single Ag adatom on 1.5% biaxially tensile-strained Rh(111) | GGA-PBEsol | nearest Rh neighbor distance at the minimum-energy binding site: 2.68 Å | perpendicular height over the clean surface's highest atom, in the most favorable site: 2.15 Å | Bader charge at the preferred adsorption site: 0.11 e | abs(μ_spin) on the adatom (Hirshfeld, lowest site): 0.00 μB | hcp−fcc hollow-site energy difference: 0.030 eV